shorted MIM capacitor with a wurtzite AlN(0001) dielectric and Ni(111) electrodes, film thickness 8 cation planes, face-centered cubic nickel strained in-plane to match the film, atomically sharp interfaces, single-domain state; r²SCAN+rVV10 (remark: this method missed its lab check; includes any change in the interface's bonding); change in the electron barrier on polarization switching (pointing away from the electrode minus toward it) -0.23 eV; change in the electron barrier on polarization switching (pointing away from the electrode minus toward it, scaled to a thick film) -0.23 eV; effective screening length -0.008 Å